Calculated properties

a mean-field microkinetic model on r2SCAN+rVV10//rev-vdW-DF2 (worse than guessing on published processes) gives thermal ALD of RuAl on Al-terminated RuAl(100) from Ru(dmbd)(CO)3, then Al(CH3)2Cl, then H2 (doses: 10 Pa for 2 s then 100 Pa for 10 s then 100 Pa for 10 s, with 5 s purges, dmbd: 2,3-dimethylbutadiene) (remark: this model missed its lab check; growth from the precursor alone may be false; the model has no sink for the precursor's carbon, so any that stays limits growth; the cycles deposit an excess of the co-reactant's metal, with solid Al2O3 favoured; the co-reactant alone keeps depositing its own metal) a net Ru growth per cycle (400 °C) of 0.0089 atoms/nm².
a mean-field microkinetic model on optB88-vdW//rev-vdW-DF2 (worse than guessing on published processes) gives the Ru(cymene)(chd)/O3 thermal ALD process for Ru on Ru(10-15) (doses: 10 Pa for 2 s then 100 Pa for 10 s, with 5 s purges, chd: 1,3-cyclohexadiene, cymene: p-cymene) (remark: this model missed its lab check; every site acts as a step edge in the model; the precursor already loosens a ligand as it lands; the model has no sink for the precursor's carbon, so any that stays limits growth; saturation is unsure, as dense layers rebuild the surface; no growth of Ru, with solid RuO2 favoured; that may be false, as this functional puts deposition too far uphill) a net Ru growth per cycle (100 °C) of 0.00 atoms/nm² and a net Ru growth per cycle (200 °C) of 0.00 atoms/nm².